| Compound | System | Functional | Remark | Change in E_ads with respect to the pristine surface (positive = less strongly bound) [eV] |
|---|---|---|---|---|
| Al(CH3)2 adsorbed on Al-terminated θ-CuAl2(001) precovered with 3.8 (Cp) per nm² | 1.83 nm² cell | RPBE//rev-vdW-DF2 | the same calculation in rev-vdW-DF2 missed its lab check on clean surfaces; the surface itself rearranges; an adsorbed state may be short-lived; the search may have missed a lower arrangement of the layer; the clean surface's cell may differ in width | 1.09 |
| SiH2I2 adsorbed on Ni/Si-terminated NiSi(111) precovered with 8.6 CO per nm² | 1.16 nm² cell | r2SCAN+rVV10//rev-vdW-DF2 | the same calculation in rev-vdW-DF2 missed its lab check on clean surfaces; the surface itself rearranges; it may split as it lands; an adsorbed state may be short-lived; the clean surface was searched harder than the layer; it binds differently on the clean surface | 0.25 |
| Si2Cl6(ads) on (Co,Si)-terminated CoSi(100) with PF3(ads) already present at 3.4 nm⁻² | 1.17 nm² surface supercell | RPBE//rev-vdW-DF2 | the same calculation in rev-vdW-DF2 missed its lab check on clean surfaces; an adsorbed state may be short-lived | 0.99 |
| COOH* on dmbd-precovered Ru(10-15) (1.2 dmbd/nm²) | 1.69 nm² cell, dmbd: 2,3-dimethylbutadiene | RPBE//rev-vdW-DF2 | the same calculation in rev-vdW-DF2 missed its lab check on clean surfaces; the clean surface's cell may differ in width | 0.04 |
| CH2OH adsorbed on Mo(110) precovered with 1.1 PhMe per nm² | 1.75 nm² surface supercell | RPBE//rev-vdW-DF2 | the same calculation in rev-vdW-DF2 missed its lab check on clean surfaces; the clean surface's cell may differ in width | 0.32 |
| SiH3N(CH3)2 adsorbed on Si-terminated C54-TiSi2(111) precovered with 3.9 (Cp) per nm² | 1.82 nm² surface supercell | RPBE//rev-vdW-DF2 | the same calculation in rev-vdW-DF2 missed its lab check on clean surfaces; it may split as it lands; an adsorbed state may be short-lived; the layer has a lower arrangement that the search missed; the clean surface's cell may differ in width; it binds differently on the clean surface | 0.22 |
| SiH3Cl adsorbed on Si-terminated CoSi2(111) precovered with 3.4 acac per nm² | 1.49 nm² cell, acac: acetylacetonate | r2SCAN+rVV10//rev-vdW-DF2 | the same calculation in rev-vdW-DF2 missed its lab check on clean surfaces; the layer has a lower arrangement that the search missed; the clean surface's cell may differ in width | 0.04 |
| AlI3(ads) on (Al,Sc)-terminated Al3Sc(111) with N(CH3)2(ads) already present at 4.3 nm⁻² | 1.16 nm² surface supercell | rev-vdW-DF2 | this method missed its lab check on clean surfaces; an adsorbed state may be short-lived; it binds differently on the clean surface | 1.74 |
| OH adsorbed on the (111) face of rhodium already covered with 1.3 cyclopentadienyl ligands per square nanometer | 1.57 nm² surface supercell | RPBE//rev-vdW-DF2 | the same calculation in rev-vdW-DF2 missed its lab check on clean surfaces; the clean surface's cell may differ in width | -0.08 |
| CH3O/Ir(111) with 1.9 acac nm⁻² preadsorbed | 1.61 nm² cell, acac: acetylacetonate | RPBE//rev-vdW-DF2 | the same calculation in rev-vdW-DF2 missed its lab check on clean surfaces; the clean surface's cell may differ in width | -0.06 |
| SiH3SiH2 adsorbed on Si-terminated Mo3Si(110) precovered with 7.4 Br per nm² | 1.35 nm² surface supercell | rev-vdW-DF2 | this method missed its lab check on clean surfaces; the layer rearranges into a higher form than its reference, and a lower one may exist; an adsorbed state may be short-lived; an adsorbate has partly split | 2.07 |
| SiCl4 adsorbate on delta-Ni2Si(100) indexed with b < a < c, Ni termination, precovered with CO at 5.7 nm⁻² | 1.05 nm² surface supercell | optB88-vdW//rev-vdW-DF2 | the same calculation in rev-vdW-DF2 missed its lab check on clean surfaces; it binds differently on the clean surface | 0.29 |
| adsorbed H2 on RhAl(110) (mixed Al/Rh termination, Al precoverage 15.8 nm⁻²) | 1.01 nm² surface supercell | r2SCAN+rVV10//rev-vdW-DF2 | the same calculation in rev-vdW-DF2 missed its lab check on clean surfaces; it may split as it lands; it binds differently on the clean surface | 0.68 |
| SiH3SiH2 adsorbate on RuSi(110) in the CsCl structure, terminated by both Ru and Si, carrying 14.4 preadsorbed Si per nm² | 0.97 nm² surface supercell | optB88-vdW//rev-vdW-DF2 | the same calculation in rev-vdW-DF2 missed its lab check on clean surfaces; the surface itself rearranges; a bond is so stretched that an adsorbate may be little more than its pieces; an adsorbed state may be short-lived; the clean surface was searched harder than the layer | 1.51 |